* beta-trisilicon tetranitride, germanium atom occupying a nitrogen lattice site (Ge$_{N}$), charge 0, spin 1/2, on the N site with 3 Si at a mean 1.73 Å, about C3h symmetry, nucleus: N with 3 Si at 1.71 to 1.74 Å, 3.04 Å from the atom with the most spin, mean of 6 alike: HSE06 (remark: this charge is never the stable one) site-projected net spin of p character (PAW sphere) 0.008 electrons
* Si2N2O in Cmc21, Zn on Si's site, charge 0, spin 1, about C1 symmetry, nucleus: N with 2 Si at 1.66 to 1.67 Å and 1 Zn at 1.92 Å, 3.03 Å from the atom with the most spin: HSE06 site-projected net spin of p character (PAW sphere) 0.044 electrons